Mg2Sc2Li in I4/mmm (+1% biaxial strain parallel to (100)) was studied in PBEsol, where its cell volume per atom equals 21.9 A^3/atom.
Within MS-B86bl, W3Ag2Ni in P4/mmm is found to have a cell volume per atom of 15.0 A^3/atom.